DFT results

* cubic germanous oxide (space group P2_13): DFT-PBEsol static permittivity 18.0
* monoclinic CsHF (space group C2/m), at p = 1.5 GPa: SOGGA static permittivity 6.2
* Sr2SnSiO6 (space group P21): DFT-r2SCAN static permittivity 9.7
* tetragonal In2Ga3AlP6 (space group P-4m2): DFT-PBEsol (remark: doubtful) static permittivity 12.9
* tetragonal MgCu2SiS4 (space group I-42m): r2SCAN+D3(BJ) static permittivity 8.1
* cubic zinc dioxide, (110) biaxial strain, ε = +0.5%: r2SCAN+D4 static permittivity 9.8
* MgPb2S2Se (space group I4/mmm): DFT-PBEsol (remark: doubtful) static permittivity 74.0
* CdZn2Te3 (space group Cc), -1.5% biaxial strain in the (001) plane: DFT-PBEsol (remark: doubtful) static permittivity 11.5
* trigonal Sr2CN2F2 (space group P-3m1): DFT-r2SCAN static permittivity 6.7
* rhombohedral Li3BaSr2P3 (space group R32): DFT-r2SCAN static permittivity 19.4
* monoclinic MgBe2Te3 (space group Cc): DFT-PBEsol static permittivity 8.8
* cubic FrCsTiCl6 (space group F-43m): DFT-r2SCAN static permittivity 6.0
* Cd2SnSiP4 (space group I-4), -1.2% biaxial strain in the (110) plane: DFT-r2SCAN static permittivity 12.7
* chalcopyrite-type zinc germanium diphosphide, +1.12% shear deformation between [100] and [001]: DFT-r2SCAN static permittivity 12.2; vs lab value: unstrained ZnGeP2 (chalcopyrite, I-42d): static permittivity 11.48
* triclinic ordered LiIn0.5Al0.5Se0.5S1.5 (space group P1): DFT-r2SCAN static permittivity 7.3
* monoclinic ordered Mg0.25Cd0.75Te0.25S0.5Se0.25 (space group Pm): DFT-r2SCAN static permittivity 9.0